Computed values

crystal  space group  case  functional  remark  result
clean ($\bar{1}$11) face of ZrO$_2$ in the monoclinic phase  -  surface Zr atom (bonded to 6 O, and to Cl of the adsorbate; 1.4 Å below the adsorbate-free surface's top heavy atom) beside intact adsorbed SiMe3Cl, surface coverage 0.75 nm⁻²  r²SCAN on r²SCAN+rVV10 geometries  at best metastable, as a reacted form is lower  atoms-in-molecules (AIM) charge on Zr in the ground state 2.63 e; final-state Bader charge of Zr, including the core-hole charge 2.66 e
HZO  Pc  Ag dopant on a Hf site (Ag$_\text{Hf}$), polar orthorhombic, layer-by-layer Hf/Zr ordering on (001), defect charge -3  r²SCAN  -  Zr Bader charge (mean of 2 atoms, 3.5 Å from defect centre) 2.67 e; Bader atomic charge at a single O site (distance to defect centre: 3.6 Å) -1.33 e; Bader atomic charge at a single Hf site (distance to defect centre: 3.6 Å) 2.64 e; Zr Bader charge (mean of 2 atoms, 3.6 Å from defect centre) 2.63 e; Bader atomic charge at a single Hf site (distance to defect centre: 3.7 Å) 2.61 e